At the HSE06 level, the calcium vanadium oxide CaV$_2$O$_5$ (Pmmn, No. 59) shows a formation energy from the elements of -2.87 eV per atom.
At the r2SCAN level, Zr$_2$CsSb$_3$O$_{12}$ (R-3c, No. 167) shows a formation energy from the elements of -2.15 eV per atom.
According to LDA, the strontium silver scandium oxide Sr$_2$AgScO$_4$ (P4/mmm, No. 123) has a formation energy from the elements of -2.75 eV per atom.
At the r2SCAN level, the nickel iridium silicide NiIr$_3$Si$_2$ (P2$_1$/m, No. 11) shows a formation energy from the elements of -0.51 eV per atom.